Calculated properties

[r2SCAN] an O vacancy with added F near the interface of monoclinic HfO2(001) on amorphous SiO2, 2.0 Å into the amorphous SiO2 from interface 1 (remark: one site in one model; a nearby site is lower; a lower state of another sort isn't counted; not checked against measurements): binding energy (positive if bound) relative to interstitial F 4.7 Å into the amorphous SiO2 (Fermi level at the CBM of monoclinic HfO2) = 1.95 eV